Computed values

InGaZnO4, struck O lattice atom, layered, Ga/Zn-ordered structure, axes b < a < c, bonded to 3 In and 1 Zn, 182-atom cell at 0 K, kicked along [0.04 1 0.49], 31° from pointing at a bonded neighbour, on a line that passes 1.1 Å from the O atom 2.6 Å ahead, one trajectory after a recoil of 20.6 eV | r2SCAN molecular dynamics | residual Ga vacancy count 0.00 | residual In vacancy count 0.00 | residual O vacancy count 1 | residual Zn vacancy count 0.00 | residual misplaced atom count (interstitial, shifted or anti-site) 1 | number of atoms relocated to another lattice site of their own species 0.00